- B2 AuZn in Pm-3m: BLYP density of states within about 0.2 eV of the Fermi level 0.238 states/eV per atom, mean Fermi velocity 15.89 10⁵ m/s
- orthorhombic RuVO4 in Cmmm, biaxially strained by -1% in the (001) plane: PBEsol+U density of states within about 0.2 eV of the Fermi level 0.607 states/eV per atom, energy relative to the unstrained cell 2.823 meV/atom, mean in-plane stress, positive in tension -3.614 GPa
- tetragonal Ba2Pd4PBi3 in P4mm: SCAN density of states within about 0.2 eV of the Fermi level 0.516 states/eV per atom
- orthorhombic Sn3Sb in Pmmm: DFT-LDA density of states within about 0.2 eV of the Fermi level 0.530 states/eV per atom
- rhombohedral Fe4Ni in R-3m, at a pressure of 6 GPa: r2SCAN meta-GGA density of states within about 0.2 eV of the Fermi level 0.833 states/eV per atom, spin polarisation near the Fermi level -68.84 %, largest spin moment on one atom 2.890 μB
- SnHgSeTe in Pmm2, +4.5% uniaxial strain along [010]: PBE+SOC density of states within about 0.2 eV of the Fermi level 0.196 states/eV per atom, mean Fermi velocity 6.164 10⁵ m/s, uniaxial stress, positive in tension 3.134 GPa
- NaCl-type niobium carbide, same cell size and shape as NbN: r2SCAN+rVV10 density of states within about 0.2 eV of the Fermi level 0.343 states/eV per atom, mean Fermi velocity 8.621 10⁵ m/s
- C54 TiSi2 in Fddd: optB88-vdW density of states within about 0.2 eV of the Fermi level 0.376 states/eV per atom
- tetragonal NiAgCu2 in I-4m2, uniaxially strained by +1.2% along [110]: DFT-LDA density of states within about 0.2 eV of the Fermi level 0.455 states/eV per atom, mean Fermi velocity 5.896 10⁵ m/s, energy relative to the unstrained cell 0.831 meV/atom, uniaxial stress, positive in tension 1.730 GPa
- WNbTe4, freestanding sheet: DFT-LDA density of states within about 0.2 eV of the Fermi level 0.393 states/eV per atom
- trigonal VPtSSe3 in P3m1, biaxially strained by -0.8% in the (0001) plane: PBE+D3(BJ) density of states within about 0.2 eV of the Fermi level 0.376 states/eV per atom, spin polarisation near the Fermi level 68.16 %, largest spin moment on one atom 1.239 μB, energy relative to the unstrained cell 1.150 meV/atom, mean in-plane stress, positive in tension -1.160 GPa
- cubic IrInBi in F-43m: DFT (PBE) density of states within about 0.2 eV of the Fermi level 0.464 states/eV per atom, mean Fermi velocity 6.745 10⁵ m/s
- hexagonal BiNbSe4 in P-6m2: DFT-LDA density of states within about 0.2 eV of the Fermi level 0.853 states/eV per atom
- rhombohedral ferrous chloride in R-3m: r2SCAN meta-GGA density of states within about 0.2 eV of the Fermi level 0.701 states/eV per atom, mean Fermi velocity 1.665 10⁵ m/s, spin polarisation near the Fermi level -100 %, largest spin moment on one atom 3.608 μB [expt.: ordered moment 4.4 μB (hexagonal, for Fe, neutron diffraction)]
- rock-salt zirconium monophosphide, at a pressure of 5 GPa: LAK density of states within about 0.2 eV of the Fermi level 0.436 states/eV per atom, mean Fermi velocity 8.403 10⁵ m/s
- trigonal Sr2TiVTe6 in P-3m1: DFT (PBEsol) density of states within about 0.2 eV of the Fermi level 0.784 states/eV per atom, spin polarisation near the Fermi level 36.72 %, largest spin moment on one atom 1.175 μB
- L1₁-ordered PtCu, uniaxially strained by +2% along [0001]: WC density of states within about 0.2 eV of the Fermi level 0.431 states/eV per atom, mean Fermi velocity 7.424 10⁵ m/s
- monoclinic ZrTi3Si2Ge2 in Pm: DFT-LDA density of states within about 0.2 eV of the Fermi level 0.427 states/eV per atom
- orthorhombic TiWO5 in Amm2: DFT-LDA density of states within about 0.2 eV of the Fermi level 0.092 states/eV per atom
- InGa2Bi3 in P3m1, -0.8% biaxial strain in the (0001) plane: DFT (PBEsol) density of states within about 0.2 eV of the Fermi level 0.122 states/eV per atom, energy relative to the unstrained cell 0.939 meV/atom, mean in-plane stress, positive in tension -0.590 GPa
- MoReS4 in Pm, +2% biaxial strain in the (001) plane: PBE+D3(BJ) (remark: doubtful: the average over energy may be far from the value at the Fermi level itself, and can even change the other way) density of states within about 0.2 eV of the Fermi level 0.541 states/eV per atom
- tetragonal VZrC2 in P4/mmm: DFT (PBEsol) density of states within about 0.2 eV of the Fermi level 0.467 states/eV per atom, mean Fermi velocity 4.067 10⁵ m/s
- Ta5VC4 in P-3m1: PBE+SOC density of states within about 0.2 eV of the Fermi level 0.616 states/eV per atom
- orthorhombic TiTaSi4 in F222: AM05 density of states within about 0.2 eV of the Fermi level 0.260 states/eV per atom